Task: estimate the r2SCAN+rVV10 result for acetic acid adsorbed on Si0.5Ge0.5(100)-(2×1), with one Cl on each dimer atom (coverage 0.82 per nm², intact) (remark: one random arrangement of the alloy).
Answer: E_def,surf 0.22 eV, ΔE_def of the adsorbate 0.03 eV, interaction energy between the deformed adsorbate and the deformed surface -0.72 eV and E_ads,nl (nonlocal dispersion part of the adsorption energy) -0.28 eV

Task: estimate the r2SCAN+rVV10 result for SiMe3Cl adsorbed on chlorinated monoclinic HfO2(-111), with 2.3 terminal Cl and 6.9 bridging Cl per nm² (coverage 0.76 per nm², intact).
Answer: E_def,surf 0.01 eV, ΔE_def of the adsorbate 0.01 eV, interaction energy between the deformed adsorbate and the deformed surface -0.43 eV and E_ads,nl (nonlocal dispersion part of the adsorption energy) -0.29 eV

Q: What does r2SCAN+rVV10 give for C2H6 adsorbed on hydroxylated α-Al2O3(0001), with 15.3 bridging OH per nm² (coverage 0.73 per nm², intact)?
A: The E_def,surf is 0.00 eV, the ΔE_def of the adsorbate is 0.00 eV, the interaction energy between the deformed adsorbate and the deformed surface is -0.27 eV and the E_ads,nl (nonlocal dispersion part of the adsorption energy) is -0.16 eV.

Task: estimate the r2SCAN+rVV10 result for AlMe2(OiPr) adsorbed on β-Si3N4(0001) with 6.0 NH2 and 6.0 NH per nm² (coverage 0.67 per nm², intact).
Answer: E_def,surf 0.48 eV, ΔE_def of the adsorbate 0.68 eV, interaction energy between the deformed adsorbate and the deformed surface -3.00 eV and E_ads,nl (nonlocal dispersion part of the adsorption energy) -0.46 eV

Task: estimate the r2SCAN+rVV10 result for adsorbed H atom on the bare (0001) surface of ruthenium (coverage 0.99 per nm²).
Answer: E_def,surf 0.02 eV, interaction energy between the deformed adsorbate and the deformed surface -3.07 eV, E_ads,nl (nonlocal dispersion part of the adsorption energy) -0.04 eV, ΔZPE_ads 0.17 eV and maximum adsorbate vibrational wavenumber (harmonic approximation) 1111 cm-1

Q: What does r2SCAN+rVV10 give for the H2O adsorption complex on an amorphous SiO2 surface carrying Si-CH3 groups (4.1 groups/nm²) (coverage 0.69 per nm², intact) (remark: one small patch, and a learned potential made the glass)?
A: The E_def,surf is 0.02 eV, the ΔE_def of the adsorbate is 0.01 eV, the interaction energy between the deformed adsorbate and the deformed surface is -0.46 eV, the E_ads,nl (nonlocal dispersion part of the adsorption energy) is -0.14 eV, the ΔZPE_ads is 0.07 eV and the maximum adsorbate vibrational wavenumber (harmonic approximation) is 3825 cm-1.

Q: What does r2SCAN+rVV10 give for CH4 precursor or reactant on an unpassivated β-Mo2N(001) surface (coverage 0.69 per nm², intact) (remark: the surface is metastable, as it has a lower form)?
A: The E_def,surf is 0.02 eV, the ΔE_def of the adsorbate is 0.02 eV, the interaction energy between the deformed adsorbate and the deformed surface is -0.30 eV, the E_ads,nl (nonlocal dispersion part of the adsorption energy) is -0.16 eV, the ΔZPE_ads is 0.02 eV and the maximum adsorbate vibrational wavenumber (harmonic approximation) is 3161 cm-1.

Task: estimate the r2SCAN+rVV10 result for TaCl5 adsorbed on Ge(100)-(2×1), with one Cl on each dimer atom (coverage 0.78 per nm², intact).
Answer: E_def,surf 0.23 eV, ΔE_def of the adsorbate 0.22 eV, interaction energy between the deformed adsorbate and the deformed surface -0.86 eV, E_ads,nl (nonlocal dispersion part of the adsorption energy) -0.47 eV, ΔZPE_ads 0.02 eV and maximum adsorbate vibrational wavenumber (harmonic approximation) 416 cm-1

Task: estimate the r2SCAN+rVV10 result for BuSH adsorbed on bare Co(0001) (coverage 1.19 per nm², intact) (remark: at best metastable, as a reacted form is lower in r2SCAN+rVV10).
Answer: E_def,surf 0.11 eV, ΔE_def of the adsorbate 0.05 eV, interaction energy between the deformed adsorbate and the deformed surface -1.77 eV and E_ads,nl (nonlocal dispersion part of the adsorption energy) -0.53 eV

Task: estimate the r2SCAN+rVV10 result for MoO2Cl2 adsorbed on Si(110), with one H on each top Si atom (coverage 0.80 per nm², intact) (remark: at best metastable, as a reacted form is lower in r2SCAN+rVV10).
Answer: E_def,surf 0.01 eV, ΔE_def of the adsorbate 0.01 eV, interaction energy between the deformed adsorbate and the deformed surface -0.37 eV, E_ads,nl (nonlocal dispersion part of the adsorption energy) -0.24 eV, ΔZPE_ads 0.01 eV and maximum adsorbate vibrational wavenumber (harmonic approximation) 1030 cm-1

Task: estimate the r2SCAN+rVV10 result for freestanding monolayer h-BN with adsorbed WF6 (coverage 0.74 per nm², intact).
Answer: E_def,surf 0.00 eV, ΔE_def of the adsorbate 0.00 eV, interaction energy between the deformed adsorbate and the deformed surface -0.28 eV and E_ads,nl (nonlocal dispersion part of the adsorption energy) -0.19 eV

Task: estimate the r2SCAN+rVV10 result for HCOOH adsorbed on bare amorphous InGaZnO4 (coverage 0.86 per nm², intact) (remark: one small patch, and a learned potential made the glass; at best metastable, as a reacted form is lower in r2SCAN+rVV10).
Answer: E_def,surf 0.23 eV, ΔE_def of the adsorbate 0.22 eV, interaction energy between the deformed adsorbate and the deformed surface -1.95 eV, E_ads,nl (nonlocal dispersion part of the adsorption energy) -0.19 eV, ΔZPE_ads 0.04 eV and maximum adsorbate vibrational wavenumber (harmonic approximation) 3085 cm-1